First-principles data

Crystal	Functional	Remark	Result
adatom of Au on free-standing monolayer WS2 (2H) under 2% biaxial compression	HSE06 hybrid DFT	not checked against measurements	formation energy when neutral (from fcc Au) 2.54 eV
adatom of H on free-standing monolayer MoS2 (2H) under 2% biaxial compression	HSE06 hybrid DFT	not checked against measurements	formation energy when neutral (from H2 gas) 1.68 eV
interstitial Pd inside the layer in free-standing monolayer 2H-WSe2	rev-vdW-DF2	the same atoms are lower as another defect; not checked against measurements	formation energy when neutral (from fcc Pd) 5.10 eV